Simulation summary

At the HSE06 level, the (100) surface of Co4Ni5 (space group I4/mmm) (3.7 Å film) shows a work function φ of 4.32 eV.
According to PET-OMat-S (machine-learned potential), monoclinic Sn2SiTeSe2S (space group Cm) has a maximum phonon frequency at Γ (simulation cell) of 436.9 cm⁻¹.